{"formula": "ZrSnTeS3", "case": "2D sheet", "xc": "MACE-MPA-0 (machine-learned potential)", "remark": "doubtful: the cell and its end members may not have kept one structure", "enthalpy of mixing from the two-dimensional end members ZrSnTe4 and ZrSnS4 of the same structure type [meV per atom]": -2.880}